Calculated properties

1. BaP3 [C2/m]: r²SCAN calculated band gap 0.80 eV
2. Ruddlesden-Popper TiSr$_2$O$_4$ [I4/mmm]: HSE06 energy of formation -3.16 eV/atom; vs measured: formation enthalpy = -2287.4 kJ/mol (298 K)